DFT results

Formula; Space group; Functional; Transverse acoustic velocity v_T in polycrystalline form [km/s]; Debye characteristic temperature from elastic data [K]
La3Y3P2S4; Cm, No. 8; PET-MAD-S 1.6 (machine-learned potential); 3.000; 343.8
ZnGa2S2TeSe; P1, No. 1; r2SCAN meta-GGA; 2.421; 276.7